First-principles data

hexagonal C1 Si1 (space group #186), Hf_Si at a single Shockley stacking fault (1SSF) of type (4,2) on (0001), 6H polytype, Zhdanov numbers counted towards the Si face, charge 0 by r2SCAN (remark: not checked against measurements) -> segregation energy at the site closest to the fault plane (negative = bound) 0.182 eV, minimum segregation energy among sites near the fault, negative if attractive -0.010 eV
Si(100)-(2×1):Cl with Cl–Si–Si–Cl dimers, O atom (in O4Ru; bonded to Ru, and to 2 Si of the surface; O-Ru 2.17 Å, O-surface Si 1.67 to 1.68 Å; one of 2 alike) of reacted RuO4 (split into Ru (on Si) and 4 × O (on Si)), coverage 0.85 per nm² by r2SCAN ΔSCF on r2SCAN+rVV10 geometries (remark: not checked against measurements; other products may be lower) -> O 1s XPS chemical shift referenced to the O atom bonded to Ru in the free RuO4 molecule -1.47 eV, O 1s CLS in the initial-state approximation, relative to O bonded to Ru in isolated RuO4 molecules -0.13 eV, O 1s core-level shift minus its initial-state part, relative to O bonded to Ru in gas-phase RuO4 -1.34 eV
the reaction CCCC* → CCC* + C* on Al-terminated Al3Ta(110) by harmonic transition-state theory on RPBE//rev-vdW-DF2 -> decadic logarithm of the forward rate coefficient in s⁻¹ at 200 °C -1.6, decadic logarithm of the forward rate coefficient in s⁻¹ at 300 °C 1.1, decadic logarithm of the forward rate coefficient in s⁻¹ at 400 °C 3.0, log10 of the backward rate constant in site⁻¹ s⁻¹ at 300 °C and unit coverages -5.4
amorphous In-Ga-Zn oxide (In:Ga:Zn = 2:1:1), O atom (neighbours Zn at 1.82 Å (which has 3 O), In at 2.11 Å (6 O), In at 2.21 Å (5 O), In at 2.36 Å (5 O); 2.58 Å from the defect) at an O vacancy holding two H (charge 0; as two H on metals; the missing O was bonded to 3 In and 1 Zn; nearest metals In at 2.0 Å, In at 2.2 Å, In at 2.3 Å, Zn at 3.1 Å and Ga at 3.6 Å) by LAK ΔSCF on r2SCAN geometries (remark: not checked against measurements; a learned potential made the glass) -> O 1s core-level binding energy shift relative to the O average in the defect-free film 0.32 eV
a-SiO2 with a surface OH coverage of 4.1 per nm², reaction O-H* + Ru(chd)(CO)3 → O-Ru(CO)3(chd·H)* (Ru(chd)(CO)3 = tricarbonyl(1,3-cyclohexadiene)ruthenium) at a full inhibitor layer of trimethoxy(propyl)silane (bound by Si(nPr)(OMe)3 + H* → SiC5H13O2* + CH4O; 2.8 per nm²), less one molecule per cell,, 1.45 nm² cell by r2SCAN+rVV10 (remark: one patch of a glass that a learned potential made; the slab has a lower form) -> Bader net atomic charge of the reacting Ru at the saddle point 0.98 e, Bader net atomic charge of the reacting C at the saddle point 0.01 e
atomic S adsorbed on Ru(0001), with a quarter layer of O in hcp hollows (2×2), coverage 0.99 per nm² by r2SCAN+rVV10 in VASP (remark: not checked against measurements) -> adsorption energy, negative when adsorption is favourable -5.41 eV
AlN(10-10) fully covered with Al–NH2 and N–H groups (one adsorbate per top-layer Al or N), band of the symmetric N-H stretch of weakly hydrogen-bonded NH2 bonded to Al (6 modes per cell) at the reacting site before the step N-H* + MoO2Cl2 → N-MoO2Cl* + HCl, 0.9 nm² cell by rev-vdW-DF2 -> intensity-weighted average harmonic wavenumber 3328 cm⁻¹
(31-40)-plane 180° domain wall of wz-BeO, an IDB* with a kink every 3½ cells, whose step moves those kinks, at +4% biaxial strain across the polar axis by r2SCAN (remark: not checked against measurements) -> domain wall energy density 199.9 mJ/m², Peierls energy barrier for one-step translation of the whole domain wall 118.7 mJ/m², ΔP (across the wall) 227.6 μC/cm2